First-principles data

crystal; symmetry; system; theory; remark; result
monoclinic V2PtSe6; No. 12; 2D form, 1 layer; r2SCAN+D3(BJ); -; "⟨d_NN⟩ 2.478 Å; z_max − z_min of the atomic positions 3.287 Å; cell parameter a 3.444 Å; lattice parameter b 18.35 Å"
MoW2; -; (101) surface slab, about 12 Å thick ({310} on the underlying cubic axes), with V for the outermost W; PBEsol; -; "⟨d_NN⟩ 2.617 Å; z_max − z_min of the atomic positions 10.38 Å; separation between a replacement atom and the closest atom in the rest of the thin film 2.528 Å"
monoclinic HgIn4SeTe2; No. 10; neutral vacant In site (next to 1 Hg, 2 Se and 3 Te), 32-atom cell; r²SCAN; -; electronic density of states near the Fermi level (within about 0.4 eV) 0.350 states/eV per atom
VCr5; Cmmm; (010) surface, 18.0 Å film; rev-vdW-DF2; doubtful: it includes the strain energy of another functional's geometry; E_surf 3.55 J/m^2
monoclinic V2NbTa3C3; No. 8; neutral vacant Ta site (site 3 of 3), 27-atom cell; PBEsol; -; electronic density of states near the Fermi level (within about 0.4 eV) 0.555 states/eV per atom
tetragonal AlAu2Pd2; No. 139; -; LDA; -; formation energy from the elements -0.51 eV/atom
α-BiSeO3Cl; -; neutral interstitial F atom, 24-atom cell; r²SCAN; -; "theoretical largest eigenvalue gap in the neighborhood of the Fermi level 3.550 eV; theoretical energy gap between occupied and unoccupied states 0.191 eV"
tetragonal Pd2ThGe2; No. 139; (100) face, 4.3 Å film; r²SCAN; -; electronic density of states near the Fermi level (within about 0.2 eV) 0.597 states/eV per atom
monoclinic BiSbGa2O6; No. 8; -; rSCAN; -; directionally averaged hole effective mass (harmonic mean) 1.295 m_e
hexagonal CdPdGd; No. 189; -; r²SCAN; -; "electronic density of states near the Fermi level (within about 0.4 eV) 0.637 states/eV per atom; near-E_F spin polarization 10.84 %; maximum local spin moment 7.219 μ_B"
monoclinic HfY5N6; No. 12; (010) face, 15.2 Å film; PBEsol; -; vacuum work function 2.25 eV
monoclinic SnMgPAs; No. 9; -; optPBE-vdW; doubtful: it includes the strain energy of another functional's geometry; formation energy from the elements -0.35 eV/atom